Relaxed structures from a DFT study of GaMe3 adsorbed on GaN(0001), with three Cl for every four top Ga atoms

They can include metastable forms and reference structures, such as a clean host or a free molecule. Learned potentials proposed many of the starting structures, and made any amorphous part.

A slab (C3Cl9Ga49H18N48), relaxed in r2SCAN+rVV10 with the first 57 atoms held:
127
Lattice="11.0056 0 0 -5.5028 9.5311 0 0 0 33" pbc="T T F"
H 1.829 0.009 5
H -0.906 1.589 5
H 1.829 3.167 5
H 7.332 3.187 5
H 4.597 4.766 5
H 7.332 6.345 5
H 1.829 6.364 5
H -0.906 7.943 5
H 1.829 9.522 5
N 7.339 0.003 6.02
N 4.586 1.589 5.954
N 10.085 1.589 6.02
N 1.836 3.18 6.02
N 7.339 3.174 6.02
N -0.917 4.766 5.954
N 4.582 4.766 6.02
N -3.667 6.357 6.02
N 1.836 6.351 6.02
N -0.921 7.943 6.02
N 4.586 7.943 5.954
N -3.667 9.528 6.02
Ga 3.708 0.068 6.603
Ga 0.917 1.589 6.639
Ga 6.341 1.589 6.603
Ga 3.708 3.109 6.603
Ga -1.795 3.245 6.603
Ga 0.838 4.766 6.603
Ga 6.42 4.766 6.639
Ga -1.795 6.286 6.603
Ga 3.708 6.422 6.603
Ga 0.917 7.943 6.639
Ga 6.341 7.943 6.603
Ga 3.708 9.463 6.603
N 3.668 0 8.56
N 9.171 0 8.56
N 0.917 1.589 8.56
N 6.42 1.589 8.56
N -1.834 3.177 8.56
N 3.668 3.177 8.56
N 0.917 4.766 8.56
N 6.42 4.766 8.56
N -1.834 6.354 8.56
N 3.668 6.354 8.56
N -4.586 7.943 8.56
N 0.917 7.943 8.56
Ga 1.834 0 9.198
Ga 7.337 0 9.198
Ga -0.917 1.589 9.198
Ga 4.586 1.589 9.198
Ga 1.834 3.177 9.198
Ga 7.337 3.177 9.198
Ga -0.917 4.766 9.198
Ga 4.586 4.766 9.198
Ga -3.668 6.354 9.198
Ga 1.834 6.354 9.198
Ga -0.917 7.943 9.198
Ga 4.586 7.943 9.198
N -0.919 1.619 11.128
N 4.582 1.574 11.143
N 1.862 3.163 11.129
N 7.305 3.164 11.147
N -0.904 4.769 11.145
N 4.591 4.798 11.147
N -3.643 6.333 11.149
N 1.828 6.346 11.144
N -0.921 7.951 11.145
N 4.574 7.952 11.144
N -3.695 9.514 11.129
N 1.843 9.53 11.144
Ga 3.634 -0.001 11.781
Ga 9.188 0.03 11.78
Ga 0.917 1.589 11.754
Ga 6.403 1.562 11.818
Ga 3.705 3.187 11.773
Ga 9.143 3.203 11.773
Ga 0.935 4.736 11.781
Ga 6.42 4.764 11.815
Ga -1.804 6.353 11.819
Ga 3.654 6.38 11.818
Ga 0.917 7.942 11.779
Ga 6.408 7.906 11.774
N 9.214 0.101 13.726
N 0.917 1.589 13.681
N 3.757 3.195 13.702
N 9.109 3.243 13.701
N 0.982 4.678 13.727
N 0.917 7.941 13.706
N 6.388 7.857 13.704
N -1.943 9.516 13.727
N 6.377 1.518 13.788
N 6.42 4.763 13.765
N -1.754 6.351 13.793
N 3.628 6.424 13.788
Ga -0.896 1.708 14.335
Ga 1.927 3.098 14.338
Ga -3.783 9.491 14.339
Ga 4.518 1.528 14.446
Ga 7.289 3.148 14.407
Ga -0.833 4.732 14.441
Ga 4.586 4.817 14.403
Ga -3.628 6.327 14.395
Ga 1.778 6.344 14.394
Ga -0.896 7.995 14.393
Ga 4.563 8.03 14.445
Ga 1.868 9.487 14.395
Cl 2.811 2.193 16.26
Cl -0.547 2.928 16.256
Cl 0.541 6.038 16.296
Cl 2.778 8.565 16.289
Cl -4.983 9.189 16.264
Cl -0.535 9.231 16.289
Cl 7.048 2.781 16.532
Cl 4.405 5.216 16.53
Cl -3.173 6.291 16.53
H 4.49 7.323 18.466
H -2.692 8.989 18.744
H 6.246 4.468 19.144
H -1.649 7.592 19.073
H 5.088 8.837 19.167
C 5.072 7.753 19.284
H 7.996 4.631 19.372
Ga 6.867 6.952 19.364
C -2.555 8.115 19.384
C 7.024 5.021 19.675
H 4.531 7.516 20.206
H -2.39 8.481 20.402
H 6.901 4.814 20.742

A slab (C3Cl9Ga49H18N48), relaxed in r2SCAN+rVV10 with the first 57 atoms held:
127
Lattice="11.0056 0 0 -5.5028 9.5311 0 0 0 33" pbc="T T F"
H 1.829 0.009 5
H -0.906 1.589 5
H 1.829 3.167 5
H 7.332 3.187 5
H 4.597 4.766 5
H 7.332 6.345 5
H 1.829 6.364 5
H -0.906 7.943 5
H 1.829 9.522 5
N 7.339 0.003 6.02
N 4.586 1.589 5.954
N 10.085 1.589 6.02
N 1.836 3.18 6.02
N 7.339 3.174 6.02
N -0.917 4.766 5.954
N 4.582 4.766 6.02
N -3.667 6.357 6.02
N 1.836 6.351 6.02
N -0.921 7.943 6.02
N 4.586 7.943 5.954
N -3.667 9.528 6.02
Ga 3.708 0.068 6.603
Ga 0.917 1.589 6.639
Ga 6.341 1.589 6.603
Ga 3.708 3.109 6.603
Ga -1.795 3.245 6.603
Ga 0.838 4.766 6.603
Ga 6.42 4.766 6.639
Ga -1.795 6.286 6.603
Ga 3.708 6.422 6.603
Ga 0.917 7.943 6.639
Ga 6.341 7.943 6.603
Ga 3.708 9.463 6.603
N 3.668 0 8.56
N 9.171 0 8.56
N 0.917 1.589 8.56
N 6.42 1.589 8.56
N -1.834 3.177 8.56
N 3.668 3.177 8.56
N 0.917 4.766 8.56
N 6.42 4.766 8.56
N -1.834 6.354 8.56
N 3.668 6.354 8.56
N -4.586 7.943 8.56
N 0.917 7.943 8.56
Ga 1.834 0 9.198
Ga 7.337 0 9.198
Ga -0.917 1.589 9.198
Ga 4.586 1.589 9.198
Ga 1.834 3.177 9.198
Ga 7.337 3.177 9.198
Ga -0.917 4.766 9.198
Ga 4.586 4.766 9.198
Ga -3.668 6.354 9.198
Ga 1.834 6.354 9.198
Ga -0.917 7.943 9.198
Ga 4.586 7.943 9.198
N 7.319 0.008 11.125
N -0.915 1.586 11.149
N 4.583 1.58 11.145
N 7.369 3.203 11.143
N 4.595 4.727 11.145
N -0.908 4.771 11.146
N 1.85 6.363 11.127
N 7.298 6.37 11.139
N -0.919 7.924 11.126
N 4.581 7.95 11.147
N 1.833 3.178 11.151
N -3.671 9.528 11.153
Ga 9.146 0.004 11.775
Ga 0.918 1.587 11.809
Ga 6.43 1.623 11.752
Ga -1.802 3.183 11.818
Ga 3.66 3.15 11.821
Ga 0.932 4.785 11.78
Ga 6.427 4.772 11.823
Ga -1.876 6.347 11.762
Ga 3.694 6.331 11.754
Ga 0.914 7.942 11.755
Ga 6.401 7.956 11.843
Ga -1.829 9.509 11.775
N 9.082 0.018 13.718
N 0.918 1.593 13.742
N 6.446 1.662 13.675
N 0.968 4.83 13.729
N -1.922 6.341 13.678
N 3.723 6.298 13.677
N 0.912 7.94 13.691
N -1.808 9.461 13.721
N 3.653 3.093 13.806
N -1.746 3.204 13.799
N 6.431 4.77 13.758
N 6.351 7.992 13.823
Ga 7.248 0.029 14.339
Ga -0.867 4.857 14.343
Ga 1.907 6.411 14.342
Ga -0.91 7.851 14.324
Ga 1.846 0.025 14.419
Ga 4.633 1.497 14.352
Ga 10.102 1.556 14.434
Ga 1.801 3.183 14.431
Ga 7.387 3.216 14.4
Ga 4.606 4.708 14.398
Ga 4.479 7.963 14.356
Ga 7.285 6.37 14.547
Cl 5.799 0.356 16.197
Cl -0.501 6.431 16.214
Cl 2.867 7.468 16.2
Cl 10.189 0.692 16.442
Cl 2.498 0.386 16.477
Cl 7.747 3.136 16.538
Cl 1.141 3.511 16.483
Cl 4.513 4.462 16.544
C 7.168 6.567 16.493
H 6.155 6.895 16.743
H -3.134 7.325 16.833
H 7.362 5.614 16.981
H 6.049 4.451 19.047
H -1.824 7.792 19.041
Cl 4.911 7.747 19.191
H -3.007 9.086 19.347
Ga 6.868 6.812 19.467
H 7.738 4.415 19.603
C -2.684 8.09 19.643
C 6.768 4.894 19.736
H -2.361 8.121 20.686
H 6.423 4.7 20.754

A slab (C3Cl9Ga49H18N48), relaxed in r2SCAN+rVV10 with the first 57 atoms held:
127
Lattice="11.0056 0 0 -5.5028 9.5311 0 0 0 33" pbc="T T F"
H 1.829 0.009 5
H -0.906 1.589 5
H 1.829 3.167 5
H 7.332 3.187 5
H 4.597 4.766 5
H 7.332 6.345 5
H 1.829 6.364 5
H -0.906 7.943 5
H 1.829 9.522 5
N 7.339 0.003 6.02
N 4.586 1.589 5.954
N 10.085 1.589 6.02
N 1.836 3.18 6.02
N 7.339 3.174 6.02
N -0.917 4.766 5.954
N 4.582 4.766 6.02
N -3.667 6.357 6.02
N 1.836 6.351 6.02
N -0.921 7.943 6.02
N 4.586 7.943 5.954
N -3.667 9.528 6.02
Ga 3.708 0.068 6.603
Ga 0.917 1.589 6.639
Ga 6.341 1.589 6.603
Ga 3.708 3.109 6.603
Ga -1.795 3.245 6.603
Ga 0.838 4.766 6.603
Ga 6.42 4.766 6.639
Ga -1.795 6.286 6.603
Ga 3.708 6.422 6.603
Ga 0.917 7.943 6.639
Ga 6.341 7.943 6.603
Ga 3.708 9.463 6.603
N 3.668 0 8.56
N 9.171 0 8.56
N 0.917 1.589 8.56
N 6.42 1.589 8.56
N -1.834 3.177 8.56
N 3.668 3.177 8.56
N 0.917 4.766 8.56
N 6.42 4.766 8.56
N -1.834 6.354 8.56
N 3.668 6.354 8.56
N -4.586 7.943 8.56
N 0.917 7.943 8.56
Ga 1.834 0 9.198
Ga 7.337 0 9.198
Ga -0.917 1.589 9.198
Ga 4.586 1.589 9.198
Ga 1.834 3.177 9.198
Ga 7.337 3.177 9.198
Ga -0.917 4.766 9.198
Ga 4.586 4.766 9.198
Ga -3.668 6.354 9.198
Ga 1.834 6.354 9.198
Ga -0.917 7.943 9.198
Ga 4.586 7.943 9.198
N 1.835 0.001 11.149
N 4.585 1.608 11.127
N 10.081 1.584 11.144
N 1.795 3.159 11.143
N 7.355 3.174 11.127
N -0.915 4.807 11.14
N 4.597 4.763 11.143
N 1.864 6.33 11.144
N -0.918 7.95 11.145
N 1.819 9.519 11.127
N -3.665 6.351 11.152
N 4.583 7.944 11.152
Ga 3.635 3.185 11.749
Ga 3.677 0.024 11.774
Ga 0.895 1.563 11.822
Ga 6.422 1.591 11.751
Ga -1.806 3.211 11.766
Ga 6.438 4.75 11.782
Ga 0.905 4.765 11.817
Ga 3.697 6.347 11.822
Ga -1.837 6.376 11.843
Ga 0.927 7.909 11.757
Ga 6.42 7.94 11.803
Ga 3.645 9.527 11.78
N 3.697 0.083 13.717
N 6.424 1.592 13.69
N -1.776 3.249 13.682
N 3.592 3.189 13.672
N 6.469 4.708 13.725
N 0.944 7.868 13.677
N 6.415 7.942 13.739
N 3.59 9.52 13.728
N 0.849 1.528 13.803
N 0.906 4.76 13.755
N 3.751 6.322 13.806
N -1.842 6.441 13.82
Ga 9.98 1.592 14.347
Ga 4.605 1.678 14.339
Ga 7.415 3.126 14.325
Ga -0.876 8.042 14.348
Ga 1.751 9.499 14.342
Ga 1.777 3.157 14.378
Ga 4.643 4.677 14.361
Ga 1.876 6.307 14.395
Ga 7.311 6.356 14.421
Ga 4.597 7.973 14.43
Ga -3.648 9.499 14.426
Ga -0.905 4.823 14.567
Cl 8.427 2.05 16.21
Cl 5.03 3.122 16.192
Cl 0.327 9.197 16.193
Cl 1.618 2.81 16.535
C -1.027 5.056 16.505
Cl 6.675 5.987 16.482
Cl 2.138 6.258 16.541
Cl 4.628 8.706 16.484
Cl -2.972 9.041 16.451
H -0.904 6.118 16.74
H -2.002 4.752 16.876
H -0.253 4.506 17.032
H 3.82 4.606 18.698
H 0.996 0.602 18.864
Cl 4.416 1.186 19.122
Ga 2.645 2.457 19.333
H 0.128 2.048 19.432
H 2.243 4.979 19.425
C 3.118 4.332 19.487
C 1.016 1.43 19.572
H 3.613 4.496 20.446
H 0.996 1.014 20.581

A slab (C3Cl9Ga49H18N48), relaxed in r2SCAN+rVV10 with the first 57 atoms held:
127
Lattice="11.0056 0 0 -5.5028 9.5311 0 0 0 33" pbc="T T F"
H 1.829 0.009 5
H -0.906 1.589 5
H 1.829 3.167 5
H 7.332 3.187 5
H 4.597 4.766 5
H 7.332 6.345 5
H 1.829 6.364 5
H -0.906 7.943 5
H 1.829 9.522 5
N 7.339 0.003 6.02
N 4.586 1.589 5.954
N 10.085 1.589 6.02
N 1.836 3.18 6.02
N 7.339 3.174 6.02
N -0.917 4.766 5.954
N 4.582 4.766 6.02
N -3.667 6.357 6.02
N 1.836 6.351 6.02
N -0.921 7.943 6.02
N 4.586 7.943 5.954
N -3.667 9.528 6.02
Ga 3.708 0.068 6.603
Ga 0.917 1.589 6.639
Ga 6.341 1.589 6.603
Ga 3.708 3.109 6.603
Ga -1.795 3.245 6.603
Ga 0.838 4.766 6.603
Ga 6.42 4.766 6.639
Ga -1.795 6.286 6.603
Ga 3.708 6.422 6.603
Ga 0.917 7.943 6.639
Ga 6.341 7.943 6.603
Ga 3.708 9.463 6.603
N 3.668 0 8.56
N 9.171 0 8.56
N 0.917 1.589 8.56
N 6.42 1.589 8.56
N -1.834 3.177 8.56
N 3.668 3.177 8.56
N 0.917 4.766 8.56
N 6.42 4.766 8.56
N -1.834 6.354 8.56
N 3.668 6.354 8.56
N -4.586 7.943 8.56
N 0.917 7.943 8.56
Ga 1.834 0 9.198
Ga 7.337 0 9.198
Ga -0.917 1.589 9.198
Ga 4.586 1.589 9.198
Ga 1.834 3.177 9.198
Ga 7.337 3.177 9.198
Ga -0.917 4.766 9.198
Ga 4.586 4.766 9.198
Ga -3.668 6.354 9.198
Ga 1.834 6.354 9.198
Ga -0.917 7.943 9.198
Ga 4.586 7.943 9.198
N 1.85 0.009 11.127
N 7.299 0.016 11.139
N 4.581 1.596 11.147
N 10.086 1.57 11.126
N 1.816 3.186 11.125
N -0.919 4.757 11.145
N 4.588 4.763 11.149
N 1.866 6.38 11.143
N -0.908 7.904 11.145
N 4.595 7.948 11.146
N 7.335 3.174 11.153
N 7.336 6.355 11.151
Ga 0.915 1.588 11.755
Ga 6.401 1.602 11.843
Ga 3.643 3.181 11.775
Ga 9.177 3.155 11.775
Ga 0.927 4.8 11.752
Ga 6.421 4.764 11.809
Ga -1.843 6.327 11.821
Ga 3.701 6.36 11.818
Ga 0.924 7.95 11.823
Ga -4.57 7.962 11.78
Ga -1.809 9.508 11.754
Ga 3.627 9.524 11.762
N 0.913 1.586 13.691
N 9.197 3.107 13.721
N 3.579 3.195 13.718
N 0.944 4.839 13.675
N 6.421 4.77 13.742
N -4.535 8.007 13.729
N -1.78 9.475 13.677
N 3.581 9.518 13.678
N 6.351 1.637 13.823
N -1.849 6.27 13.806
N 3.757 6.381 13.799
N 0.929 7.947 13.758
Ga 1.907 0.057 14.342
Ga 10.096 1.497 14.324
Ga 1.746 3.206 14.339
Ga 4.637 8.034 14.342
Ga 4.479 1.609 14.356
Ga 7.349 3.202 14.419
Ga -0.87 4.674 14.352
Ga 4.6 4.733 14.434
Ga 1.884 6.394 14.4
Ga 7.304 6.36 14.431
Ga -0.897 7.885 14.398
Ga 7.286 0.016 14.546
Cl 10.507 0.076 16.213
Cl 2.869 1.116 16.2
Cl 0.296 3.533 16.197
Cl 4.686 3.872 16.443
C 7.17 0.213 16.492
Cl 7.999 3.56 16.478
Cl 2.244 6.313 16.538
Cl 6.647 6.688 16.483
Cl -0.99 7.641 16.544
H 6.158 0.544 16.743
H 7.875 0.969 16.831
H 1.859 8.79 16.98
H 9.219 1.4 19.046
H 0.549 7.627 19.044
Cl 4.941 1.403 19.195
H 8.049 2.711 19.33
Ga 6.891 0.451 19.464
C 8.357 1.714 19.638
H 2.239 7.578 19.596
C 1.272 8.064 19.731
H 8.672 1.752 20.683
H 0.929 7.872 20.75

The free adsorbate (C3GaH9), relaxed in r2SCAN+rVV10:
13
C3GaH9
Ga -0.001 0.005 0.001
C 0.719 -0.613 -1.715
H 1.224 0.174 -2.275
H -0.078 -1.027 -2.337
H 1.433 -1.423 -1.544
C -1.106 -1.201 1.081
H -2.152 -0.889 1.011
H -0.834 -1.147 2.137
H -1.046 -2.239 0.754
C 0.386 1.818 0.635
H 1.448 1.897 0.885
H 0.197 2.554 -0.15
H -0.19 2.093 1.518

A slab (Cl9Ga48H9N48), relaxed in r2SCAN+rVV10 with the first 57 atoms held:
114
Lattice="11.0056 0 0 -5.5028 9.5311 0 0 0 29" pbc="T T F"
H 1.829 0.009 5
H -0.906 1.589 5
H 1.829 3.167 5
H 7.332 3.187 5
H 4.597 4.766 5
H 7.332 6.345 5
H 1.829 6.364 5
H -0.906 7.943 5
H 1.829 9.522 5
N 7.339 0.003 6.02
N 4.586 1.589 5.954
N 10.085 1.589 6.02
N 1.836 3.18 6.02
N 7.339 3.174 6.02
N -0.917 4.766 5.954
N 4.582 4.766 6.02
N -3.667 6.357 6.02
N 1.836 6.351 6.02
N -0.921 7.943 6.02
N 4.586 7.943 5.954
N -3.667 9.528 6.02
Ga 3.708 0.068 6.603
Ga 0.917 1.589 6.639
Ga 6.341 1.589 6.603
Ga 3.708 3.109 6.603
Ga -1.795 3.245 6.603
Ga 0.838 4.766 6.603
Ga 6.42 4.766 6.639
Ga -1.795 6.286 6.603
Ga 3.708 6.422 6.603
Ga 0.917 7.943 6.639
Ga 6.341 7.943 6.603
Ga 3.708 9.463 6.603
N 3.668 0 8.56
N 9.171 0 8.56
N 0.917 1.589 8.56
N 6.42 1.589 8.56
N -1.834 3.177 8.56
N 3.668 3.177 8.56
N 0.917 4.766 8.56
N 6.42 4.766 8.56
N -1.834 6.354 8.56
N 3.668 6.354 8.56
N -4.586 7.943 8.56
N 0.917 7.943 8.56
Ga 1.834 0 9.198
Ga 7.337 0 9.198
Ga -0.917 1.589 9.198
Ga 4.586 1.589 9.198
Ga 1.834 3.177 9.198
Ga 7.337 3.177 9.198
Ga -0.917 4.766 9.198
Ga 4.586 4.766 9.198
Ga -3.668 6.354 9.198
Ga 1.834 6.354 9.198
Ga -0.917 7.943 9.198
Ga 4.586 7.943 9.198
N 1.844 0.003 11.145
N 4.581 1.62 11.131
N 10.087 1.576 11.142
N 1.802 3.162 11.147
N 7.365 3.167 11.129
N -0.914 4.799 11.15
N 4.602 4.769 11.142
N 1.86 6.336 11.147
N 7.331 6.343 11.145
N -0.925 7.952 11.142
N 4.58 7.952 11.146
N 1.808 9.51 11.128
Ga 6.419 1.589 11.748
Ga 3.685 0.03 11.781
Ga 9.137 0 11.78
Ga 0.901 1.563 11.823
Ga -1.797 3.189 11.775
Ga 3.64 3.204 11.774
Ga 6.438 4.736 11.787
Ga 0.916 4.766 11.812
Ga -1.849 6.381 11.819
Ga 3.699 6.354 11.818
Ga -4.586 7.943 11.774
Ga 0.909 7.905 11.779
N 3.711 0.099 13.727
N 6.419 1.589 13.678
N -1.746 3.196 13.705
N 3.605 3.245 13.703
N 6.485 4.679 13.73
N -4.586 7.943 13.703
N 0.891 7.856 13.705
N 3.56 9.52 13.725
N 0.874 1.519 13.791
N 0.916 4.766 13.764
N -1.874 6.428 13.79
N 3.75 6.352 13.788
Ga 4.606 1.708 14.333
Ga 7.429 3.098 14.336
Ga 1.719 9.492 14.335
Ga 10.021 1.53 14.447
Ga 1.785 3.153 14.408
Ga 4.669 4.737 14.447
Ga -0.917 4.821 14.407
Ga 1.881 6.324 14.407
Ga 7.282 6.347 14.393
Ga -0.932 8.031 14.445
Ga 4.605 7.995 14.388
Ga -3.634 9.488 14.392
Cl 8.3 2.19 16.259
Cl 4.95 2.925 16.257
Cl 6.034 6.039 16.292
Cl -2.757 8.578 16.297
Cl 0.482 9.18 16.256
Cl 4.95 9.228 16.291
Cl 1.528 2.787 16.533
Cl -1.116 5.225 16.532
Cl 2.324 6.292 16.532
